| formula | symmetry | expt. | theory | result |
|---|---|---|---|---|
| C15 ZrZn2 | Fd-3m | melting point = 1454 K (fcc) | PBEsol | near-Fermi-level density of states (DOS, window half-width ≈ 0.2 eV) 1.233 states/eV per atom; melting temperature 1412 K |
| Cd4As2Se | P-6m2 | - | revTPSS | near-Fermi-level density of states (DOS, window half-width ≈ 0.2 eV) 0.078 states/eV per atom |